Calculated properties

According to r2SCAN on HSE06 geometries, the Sn(Si)-Hᵢ associate in diamond cubic Si (Fd-3m) (charge 0, spin 1/2, about C3v symmetry, nucleus: Si with 4 Si at 2.35 to 2.36 Å, 3.95 Å from the atom with the most spin, mean of 3 alike) (remark: this charge is never the stable one; sensitive to the k-mesh) has a N↑ − N↓ in the atom's Voronoi cell of 0.024 electrons.
According to r2SCAN on HSE06 geometries, F on C's site next to interstitial N in 4H-SiC (P63mc) (4H polytype, charge +1, spin 1/2, on the hexagonal site of C, about Cs symmetry, nucleus: Si with 3 C at 1.85 to 1.89 Å and 1 N at 1.86 Å, 1.86 Å from the atom with the most spin, mean of 2 alike) (remark: a lower, rearranged state exists) has a N↑ − N↓ in the atom's Voronoi cell of -0.005 electrons.